Simulation summary

DFT (PBEsol) run on Rb₂SeCl₄IBr (I4mm), shear strain of +0.75% between the [100] and [001] directions finished: energy relative to the unstrained cell = 0.042 meV/atom, shear stress = 0.061 GPa